Simulation summary

trigonal TaTi2C2N (P-3m1), (10-10) surface, 5.3 Å film | WC | density of states within about 0.2 eV of the Fermi level 0.516 states/eV per atom
rhombohedral Ti6ZrGe4 (R-3m), (0001) surface, 14.0 Å film | r²SCAN | density of states within about 0.2 eV of the Fermi level 1.046 states/eV per atom
TaWMo2 (Immm), (100) surface, 11.1 Å film | TM | density of states within about 0.2 eV of the Fermi level 0.800 states/eV per atom
AgCu3 (Imma), (001) surface, 7.4 Å film | mBEEF (remark: doubtful) | density of states within about 0.2 eV of the Fermi level 0.380 states/eV per atom
tetragonal SnZnPdIr (I-4m2), (100) surface, 8.3 Å film | r²SCAN (remark: doubtful) | density of states within about 0.2 eV of the Fermi level 0.442 states/eV per atom
monoclinic SbSe (C2/m), 2D sheet, 3 layers | TM | density of states within about 0.2 eV of the Fermi level 0.069 states/eV per atom
cubic RhIr3 (Pm-3m) | HSE03 | density of states within about 0.2 eV of the Fermi level 0.873 states/eV per atom
V2WCr3 (Cmmm) | GGA-PBEsol | density of states within about 0.2 eV of the Fermi level 0.590 states/eV per atom | shear modulus (Hill average) 103.7 GPa | Young's modulus (Hill average) 274.7 GPa | Poisson's ratio (Hill average) 0.324 | longitudinal speed of sound in a polycrystal 6.378 km/s | transverse speed of sound in a polycrystal 3.254 km/s
tetragonal Al2CuCo3 (P4mm) | r2SCAN+rVV10 | density of states within about 0.2 eV of the Fermi level 0.682 states/eV per atom | spin polarisation near the Fermi level -47.03 % | largest spin moment on one atom 1.739 μB
cubic ZnRh2Ge (Fm-3m), (110) surface, 10.6 Å film | optB86b-vdW | density of states within about 0.2 eV of the Fermi level 0.387 states/eV per atom
BaY4In5 (P4/mmm) | HSE (remark: doubtful) | density of states within about 0.2 eV of the Fermi level 0.439 states/eV per atom
tetragonal Cu2MoTi5 (I4/mmm) | r²SCAN | density of states within about 0.2 eV of the Fermi level 1.258 states/eV per atom
monoclinic Pt2IrS6 (C2/m), 2D sheet, 1 layer | MS1 | density of states within about 0.2 eV of the Fermi level 0.645 states/eV per atom
Ti6In2N (P-3m1), (10-10) surface, 5.1 Å film | HSE | density of states within about 0.2 eV of the Fermi level 0.888 states/eV per atom
Y6MnSn2, (10-10) film, about 14 Å thick (on the ordered crystal's own axes), with Ge for the outermost Sn | r²SCAN | density of states within about 0.2 eV of the Fermi level 0.631 states/eV per atom | spin polarisation near the Fermi level 45.24 % | largest spin moment on one atom 3.559 μB
tetragonal AlPt5Mg4 (P4/mmm) | v2-sregTM | density of states within about 0.2 eV of the Fermi level 0.271 states/eV per atom